Computed values

gaseous HfCl4(NMe3), name: tetrachloro(trimethylamine)hafnium
functional: binary-encounter-Bethe (BEB) theory on Hartree-Fock orbitals with an ωB97M-V threshold
remark: not checked against measurements; Hartree-Fock's electronic state may differ from DFT's
total electron-impact ionization cross section Q_ion(12 eV): 0.332 Å²
total electron-impact ionization cross section Q_ion(15 eV): 2.53 Å²
total electron-impact ionization cross section Q_ion(20 eV): 8.48 Å²
total electron-impact ionization cross section Q_ion(30 eV): 16.9 Å²
total electron-impact ionization cross section Q_ion(50 eV): 23.9 Å²
total electron-impact ionization cross section Q_ion(70 eV): 25.4 Å²

gaseous NbO(OH)3, name: trihydroxooxoniobium
functional: binary-encounter-Bethe (BEB) theory on Hartree-Fock orbitals with an ωB97M-V threshold
remark: not checked against measurements; Hartree-Fock's electronic state may differ from DFT's
total electron-impact ionization cross section Q_ion(12 eV): 0.0346 Å²
total electron-impact ionization cross section Q_ion(15 eV): 0.732 Å²
total electron-impact ionization cross section Q_ion(20 eV): 2.67 Å²
total electron-impact ionization cross section Q_ion(30 eV): 5.92 Å²
total electron-impact ionization cross section Q_ion(50 eV): 9.02 Å²
total electron-impact ionization cross section Q_ion(70 eV): 10.2 Å²

gaseous SnMe3F, name: fluorotrimethyltin
functional: binary-encounter-Bethe (BEB) theory on Hartree-Fock orbitals with an ωB97M-V threshold
remark: not checked against measurements
total electron-impact ionization cross section Q_ion(12 eV): 0.504 Å²
total electron-impact ionization cross section Q_ion(15 eV): 1.33 Å²
total electron-impact ionization cross section Q_ion(20 eV): 4.25 Å²
total electron-impact ionization cross section Q_ion(30 eV): 8.56 Å²
total electron-impact ionization cross section Q_ion(50 eV): 12.2 Å²
total electron-impact ionization cross section Q_ion(70 eV): 13.1 Å²

gaseous AlCl2(OH), name: dichloro(hydroxo)aluminium
functional: binary-encounter-Bethe (BEB) theory on Hartree-Fock orbitals with an ωB97M-V threshold
remark: not checked against measurements
total electron-impact ionization cross section Q_ion(12 eV): 0.00958 Å²
total electron-impact ionization cross section Q_ion(15 eV): 0.821 Å²
total electron-impact ionization cross section Q_ion(20 eV): 3.24 Å²
total electron-impact ionization cross section Q_ion(30 eV): 6.55 Å²
total electron-impact ionization cross section Q_ion(50 eV): 9.34 Å²
total electron-impact ionization cross section Q_ion(70 eV): 9.95 Å²

gaseous SbOCl, name: chlorooxoantimony
functional: binary-encounter-Bethe (BEB) theory on Hartree-Fock orbitals with an ωB97M-V threshold
remark: not checked against measurements
total electron-impact ionization cross section Q_ion(12 eV): 0.223 Å²
total electron-impact ionization cross section Q_ion(15 eV): 1.21 Å²
total electron-impact ionization cross section Q_ion(20 eV): 3.23 Å²
total electron-impact ionization cross section Q_ion(30 eV): 5.91 Å²
total electron-impact ionization cross section Q_ion(50 eV): 8.04 Å²
total electron-impact ionization cross section Q_ion(70 eV): 8.46 Å²

gaseous InFBr2, name: dibromofluoroindium
functional: binary-encounter-Bethe (BEB) theory on Hartree-Fock orbitals with an ωB97M-V threshold
remark: not checked against measurements
total electron-impact ionization cross section Q_ion(12 eV): 0.114 Å²
total electron-impact ionization cross section Q_ion(15 eV): 1.65 Å²
total electron-impact ionization cross section Q_ion(20 eV): 4.40 Å²
total electron-impact ionization cross section Q_ion(30 eV): 7.86 Å²
total electron-impact ionization cross section Q_ion(50 eV): 10.8 Å²
total electron-impact ionization cross section Q_ion(70 eV): 11.5 Å²

gaseous MoF5, name: molybdenum pentafluoride
functional: binary-encounter-Bethe (BEB) theory on Hartree-Fock orbitals with an ωB97M-V threshold
remark: not checked against measurements; Hartree-Fock's electronic state may differ from DFT's
total electron-impact ionization cross section Q_ion(12 eV): 0.0402 Å²
total electron-impact ionization cross section Q_ion(15 eV): 0.130 Å²
total electron-impact ionization cross section Q_ion(20 eV): 0.495 Å²
total electron-impact ionization cross section Q_ion(30 eV): 2.79 Å²
total electron-impact ionization cross section Q_ion(50 eV): 5.58 Å²
total electron-impact ionization cross section Q_ion(70 eV): 6.94 Å²

gaseous TaCl4(OEt), name: tetrachloro(ethoxo)tantalum
functional: binary-encounter-Bethe (BEB) theory on Hartree-Fock orbitals with an ωB97M-V threshold
remark: not checked against measurements; Hartree-Fock's electronic state may differ from DFT's
total electron-impact ionization cross section Q_ion(12 eV): 0.137 Å²
total electron-impact ionization cross section Q_ion(15 eV): 1.79 Å²
total electron-impact ionization cross section Q_ion(20 eV): 6.83 Å²
total electron-impact ionization cross section Q_ion(30 eV): 14.0 Å²
total electron-impact ionization cross section Q_ion(50 eV): 20.2 Å²
total electron-impact ionization cross section Q_ion(70 eV): 21.6 Å²

gaseous IrO4, name: iridium tetroxide
functional: binary-encounter-Bethe (BEB) theory on Hartree-Fock orbitals with an ωB97M-V threshold
remark: not checked against measurements; its ionization threshold is unsure; Hartree-Fock's electronic state may differ from DFT's
total electron-impact ionization cross section Q_ion(12 eV): 0.0432 Å²
total electron-impact ionization cross section Q_ion(15 eV): 0.386 Å²
total electron-impact ionization cross section Q_ion(20 eV): 1.48 Å²
total electron-impact ionization cross section Q_ion(30 eV): 4.14 Å²
total electron-impact ionization cross section Q_ion(50 eV): 7.00 Å²
total electron-impact ionization cross section Q_ion(70 eV): 8.12 Å²

gaseous CF3CH=CF2, name: 1,1,3,3,3-pentafluoropropene
functional: binary-encounter-Bethe (BEB) theory on Hartree-Fock orbitals with an ωB97M-V threshold
remark: not checked against measurements
total electron-impact ionization cross section Q_ion(12 eV): 0.0752 Å²
total electron-impact ionization cross section Q_ion(15 eV): 0.336 Å²
total electron-impact ionization cross section Q_ion(20 eV): 0.963 Å²
total electron-impact ionization cross section Q_ion(30 eV): 3.49 Å²
total electron-impact ionization cross section Q_ion(50 eV): 6.77 Å²
total electron-impact ionization cross section Q_ion(70 eV): 8.26 Å²

gaseous MoF5(NH2), name: amidopentafluoromolybdenum
functional: binary-encounter-Bethe (BEB) theory on Hartree-Fock orbitals with an ωB97M-V threshold
remark: not checked against measurements; Hartree-Fock's electronic state may differ from DFT's
total electron-impact ionization cross section Q_ion(12 eV): 0.0212 Å²
total electron-impact ionization cross section Q_ion(15 eV): 0.235 Å²
total electron-impact ionization cross section Q_ion(20 eV): 0.961 Å²
total electron-impact ionization cross section Q_ion(30 eV): 3.99 Å²
total electron-impact ionization cross section Q_ion(50 eV): 7.52 Å²
total electron-impact ionization cross section Q_ion(70 eV): 9.12 Å²

gaseous CrO2Br, name: bromodioxochromium
functional: binary-encounter-Bethe (BEB) theory on Hartree-Fock orbitals with an ωB97M-V threshold
remark: not checked against measurements; its ionization threshold is unsure; Hartree-Fock's electronic state may differ from DFT's
total electron-impact ionization cross section Q_ion(12 eV): 0.195 Å²
total electron-impact ionization cross section Q_ion(15 eV): 1.17 Å²
total electron-impact ionization cross section Q_ion(20 eV): 2.95 Å²
total electron-impact ionization cross section Q_ion(30 eV): 5.65 Å²
total electron-impact ionization cross section Q_ion(50 eV): 7.98 Å²
total electron-impact ionization cross section Q_ion(70 eV): 8.61 Å²